Simulation summary

β-silicon nitride (space group P6₃/m), Al_Si–C_Si pair, net spin 0 μB at charge -1 and 1 μB at charge -2
functional: HSE06
remark: the pair isn't bound at some charges; from an extrapolated curve; such values missed their lab check
relaxation energy in charge state -2, from the equilibrium geometry of charge state -1: 2.09 eV
S (q = -2, from the q = -1 geometry): 49

theta-alumina (space group C2/m), V_Al defect, on the Al site with 4 O neighbours at a mean 1.77 Å, net spin 2 μB at charge +1 and 3 μB at charge 0
functional: DD-r²SCAN
remark: the spin is unsure; from an extrapolated curve; such values missed their lab check
relaxation energy in charge state 0, from the equilibrium geometry of charge state +1: 7.10 eV

gallium arsenide, Moᵢ defect, net spin 2 μB at charge +2 and 1 μB at charge +1
functional: r²SCAN
remark: such values missed their lab check
relaxation energy in charge state +2, from the equilibrium geometry of charge state +1: 0.14 eV
S (q = +2, from the q = +1 geometry): 11
ħω_eff, charge state q = +2, along the +2/+1 configuration coordinate: 12 meV
relaxation energy in charge state +1, from the equilibrium geometry of charge state +2: 0.15 eV
S (q = +1, from the q = +2 geometry): 10
ħω_eff, charge state q = +1, along the +2/+1 configuration coordinate: 14 meV

orthorhombic hafnium oxide (space group Pca2₁), C_O defect, on the O site with 3 Hf neighbours at a mean 2.10 Å, net spin 1 μB at charge +1 and 0 μB at charge 0, in a metastable form at charge +1
functional: HISS
remark: such values missed their lab check
relaxation energy in charge state +1, from the equilibrium geometry of charge state 0: 1.24 eV
S (q = +1, from the q = 0 geometry): 35
ħω_eff, charge state q = +1, along the +1/0 configuration coordinate: 30 meV
relaxation energy in charge state 0, from the equilibrium geometry of charge state +1: 1.18 eV
S (q = 0, from the q = +1 geometry): 34
ħω_eff, charge state q = 0, along the +1/0 configuration coordinate: 29 meV

zinc oxide, Sb_Zn defect, net spin 0 μB at charge +3 and 1 μB at charge +2, in a metastable form at charge +3
functional: DD-r²SCAN
remark: one charge is never the lowest (negative U); such values missed their lab check
relaxation energy in charge state +3, from the equilibrium geometry of charge state +2: 1.16 eV
S (q = +3, from the q = +2 geometry): 29
ħω_eff, charge state q = +3, along the +3/+2 configuration coordinate: 36 meV
ħω_eff, charge state q = +2, along the +3/+2 configuration coordinate: 31 meV

zircon (ZrSiO₄), F_O defect, net spin 1 μB at charge 0 and 0 μB at charge -1, in a metastable form at charge 0
functional: r²SCAN
remark: one charge is never the lowest (negative U); such values missed their lab check
relaxation energy in charge state 0, from the equilibrium geometry of charge state -1: 1.71 eV
S (q = 0, from the q = -1 geometry): 36
ħω_eff, charge state q = 0, along the 0/-1 configuration coordinate: 43 meV
relaxation energy in charge state -1, from the equilibrium geometry of charge state 0: 1.51 eV
S (q = -1, from the q = 0 geometry): 24
ħω_eff, charge state q = -1, along the 0/-1 configuration coordinate: 57 meV

4H-silicon carbide, P_C–Cᵢ pair, on the hexagonal site of C, net spin 1 μB at charge 0 and 0 μB at charge -1
functional: r²SCAN
remark: such values missed their lab check
relaxation energy in charge state 0, from the equilibrium geometry of charge state -1: 0.38 eV
S (q = 0, from the q = -1 geometry): 6.1
ħω_eff, charge state q = 0, along the 0/-1 configuration coordinate: 56 meV
relaxation energy in charge state -1, from the equilibrium geometry of charge state 0: 0.35 eV
S (q = -1, from the q = 0 geometry): 5.3
ħω_eff, charge state q = -1, along the 0/-1 configuration coordinate: 57 meV

hexagonal La2O3 (space group P-3m1), Cr on La's site, net spin 3 μB at charge 0 and 4 μB at charge -1
functional: HSE06
remark: such values missed their lab check
relaxation energy in charge state 0, from the equilibrium geometry of charge state -1: 1.69 eV
relaxation energy in charge state -1, from the equilibrium geometry of charge state 0: 1.93 eV

aluminum nitride, Ga_Al–V_N pair, net spin 1 μB at charge +2 and 0 μB at charge +1
functional: r²SCAN
remark: such values missed their lab check
relaxation energy in charge state +2, from the equilibrium geometry of charge state +1: 0.95 eV
S (q = +2, from the q = +1 geometry): 31
ħω_eff, charge state q = +2, along the +2/+1 configuration coordinate: 26 meV
relaxation energy in charge state +1, from the equilibrium geometry of charge state +2: 1.15 eV
S (q = +1, from the q = +2 geometry): 30
ħω_eff, charge state q = +1, along the +2/+1 configuration coordinate: 33 meV

cuprite (cuprous oxide), Cl_O defect, net spin 1 μB at charge 0 and 0 μB at charge -1, in a metastable form at charge -1
functional: HISS
remark: it has rearranged away from the named sites; one charge is never the lowest (negative U); such values missed their lab check
relaxation energy in charge state 0, from the equilibrium geometry of charge state -1: 0.35 eV
S (q = 0, from the q = -1 geometry): 25
ħω_eff, charge state q = 0, along the 0/-1 configuration coordinate: 13 meV
relaxation energy in charge state -1, from the equilibrium geometry of charge state 0: 0.35 eV
S (q = -1, from the q = 0 geometry): 27
ħω_eff, charge state q = -1, along the 0/-1 configuration coordinate: 12 meV

diamond-cubic Ge (space group Fd-3m), C on Ge's site next to N on Ge's site, net spin 1 μB at charge 0 and 0 μB at charge -1
functional: HISS
remark: such values missed their lab check
relaxation energy in charge state 0, from the equilibrium geometry of charge state -1: 0.17 eV
S (q = 0, from the q = -1 geometry): 7.4
ħω_eff, charge state q = 0, along the 0/-1 configuration coordinate: 22 meV
relaxation energy in charge state -1, from the equilibrium geometry of charge state 0: 0.17 eV
S (q = -1, from the q = 0 geometry): 7.2
ħω_eff, charge state q = -1, along the 0/-1 configuration coordinate: 23 meV

h-boron nitride, V_B defect, net spin 1 μB at charge -2 and 0 μB at charge -3, in a metastable form at charge -2
functional: HSE06
remark: an unsure charge correction; such values missed their lab check
relaxation energy in charge state -2, from the equilibrium geometry of charge state -3: 1.33 eV
relaxation energy in charge state -3, from the equilibrium geometry of charge state -2: 0.64 eV

ordered Hf₀.₅Zr₀.₅O₂ (space group Pc), V_O–Hᵢ pair, on the O site with 2 Hf + 2 Zr neighbours at a mean 2.19 Å, net spin 1 μB at charge 0 and 0 μB at charge -1, in a metastable form at charge 0
functional: DD-r²SCAN
remark: one charge is never the lowest (negative U); such values missed their lab check
relaxation energy in charge state 0, from the equilibrium geometry of charge state -1: 1.08 eV
relaxation energy in charge state -1, from the equilibrium geometry of charge state 0: 0.96 eV

bixbyite indium oxide (space group Ia-3), Mg_In–V_In pair, on the In site with 6 O neighbours at a mean 2.18 Å and the In site with 6 O neighbours at a mean 2.19 Å, net spin 0 μB at charge -2 and 1 μB at charge -3, in a metastable form at charge -2
functional: r²SCAN
remark: one charge is never the lowest (negative U); a lower electronic state was found; the pair isn't bound at some charges; such values missed their lab check
relaxation energy in charge state -2, from the equilibrium geometry of charge state -3: 1.09 eV

silicon, As_Si–Pt_Si pair, net spin 0 μB at charge +1 and 1 μB at charge 0
functional: HISS
remark: such values missed their lab check
relaxation energy in charge state +1, from the equilibrium geometry of charge state 0: 0.15 eV
S (q = +1, from the q = 0 geometry): 6.8
ħω_eff, charge state q = +1, along the +1/0 configuration coordinate: 21 meV
relaxation energy in charge state 0, from the equilibrium geometry of charge state +1: 0.14 eV
S (q = 0, from the q = +1 geometry): 6.6
ħω_eff, charge state q = 0, along the +1/0 configuration coordinate: 21 meV

orthorhombic disilicon dinitride oxide (space group Cmc2₁), vanadium at the Si position, net spin 1 μB at charge 0 and 2 μB at charge -1
functional: HSE06
remark: such values missed their lab check
relaxation energy in charge state 0, from the equilibrium geometry of charge state -1: 0.94 eV
S (q = 0, from the q = -1 geometry): 15
ħω_eff, charge state q = 0, along the 0/-1 configuration coordinate: 53 meV
relaxation energy in charge state -1, from the equilibrium geometry of charge state 0: 0.94 eV
S (q = -1, from the q = 0 geometry): 16
ħω_eff, charge state q = -1, along the 0/-1 configuration coordinate: 51 meV

monoclinic gallium oxide, N_O–V_Ga pair, on the Ga site with 4 O neighbours at a mean 1.84 Å and the O site with 3 Ga neighbours at a mean 1.91 Å, net spin 1 μB at charge +3 and 0 μB at charge +2, in a metastable form at charge +2
functional: DD-r²SCAN
remark: one charge is never the lowest (negative U); the same atoms are lower as another defect; it has rearranged away from the named sites; such values missed their lab check
relaxation energy in charge state +3, from the equilibrium geometry of charge state +2: 1.98 eV
S (q = +3, from the q = +2 geometry): 45
ħω_eff, charge state q = +3, along the +3/+2 configuration coordinate: 41 meV
relaxation energy in charge state +2, from the equilibrium geometry of charge state +3: 2.14 eV
S (q = +2, from the q = +3 geometry): 42
ħω_eff, charge state q = +2, along the +3/+2 configuration coordinate: 48 meV

monoclinic zirconia (space group P2₁/c), Fe_Zr defect, net spin 5 μB at charge -1 and 4 μB at charge -2
functional: DD-r²SCAN
remark: such values missed their lab check
relaxation energy in charge state -1, from the equilibrium geometry of charge state -2: 0.97 eV
S (q = -1, from the q = -2 geometry): 17
ħω_eff, charge state q = -1, along the -1/-2 configuration coordinate: 52 meV
relaxation energy in charge state -2, from the equilibrium geometry of charge state -1: 0.98 eV
S (q = -2, from the q = -1 geometry): 18
ħω_eff, charge state q = -2, along the -1/-2 configuration coordinate: 49 meV

2H-MoS2 (space group P63/mmc), interstitial H, net spin 0 μB at charge +1 and 1 μB at charge 0
functional: DD-r²SCAN
remark: from an extrapolated curve; such values missed their lab check
relaxation energy in charge state 0, from the equilibrium geometry of charge state +1: 0.47 eV

magnesium oxide, Cu_Mg defect, net spin 1 μB at charge 0 and 0 μB at charge -1
functional: DD-r²SCAN
remark: such values missed their lab check
relaxation energy in charge state 0, from the equilibrium geometry of charge state -1: 1.48 eV
S (q = 0, from the q = -1 geometry): 21
ħω_eff, charge state q = 0, along the 0/-1 configuration coordinate: 67 meV
relaxation energy in charge state -1, from the equilibrium geometry of charge state 0: 1.51 eV
S (q = -1, from the q = 0 geometry): 21
ħω_eff, charge state q = -1, along the 0/-1 configuration coordinate: 66 meV

cadmium telluride, Teᵢ defect, net spin 0 μB at charge +2 and 1 μB at charge +1
functional: r²SCAN
remark: the same atoms are lower as another defect; one charge would lose its carrier to a band; such values missed their lab check
relaxation energy in charge state +1, from the equilibrium geometry of charge state +2: 0.79 eV

argutite (germanium dioxide), Zn_Ge defect, net spin 2 μB at charge 0 and 1 μB at charge -1, in a metastable form at charge 0
functional: HSE06
remark: from an extrapolated curve; such values missed their lab check
relaxation energy in charge state 0, from the equilibrium geometry of charge state -1: 0.87 eV
S (q = 0, from the q = -1 geometry): 19

gallium nitride, P_N–Fᵢ pair, net spin 0 μB at charge +3 and 1 μB at charge +2, in a metastable form at charge +3
functional: r²SCAN
remark: it has rearranged away from the named sites; one charge is never the lowest (negative U); one charge would lose its carrier to a band; such values missed their lab check
relaxation energy in charge state +3, from the equilibrium geometry of charge state +2: 0.46 eV
S (q = +3, from the q = +2 geometry): 16
ħω_eff, charge state q = +3, along the +3/+2 configuration coordinate: 22 meV
relaxation energy in charge state +2, from the equilibrium geometry of charge state +3: 0.62 eV
S (q = +2, from the q = +3 geometry): 19
ħω_eff, charge state q = +2, along the +3/+2 configuration coordinate: 28 meV

monoclinic IGZO (space group P2/m), Li_Zn–Fᵢ pair, with its cations ordered, net spin 3 μB at charge +1 and 2 μB at charge 0, in a metastable form at charge 0
functional: HSE06
remark: the same atoms are lower as another defect; from an extrapolated curve; such values missed their lab check
relaxation energy in charge state +1, from the equilibrium geometry of charge state 0: 0.79 eV
S (q = +1, from the q = 0 geometry): 26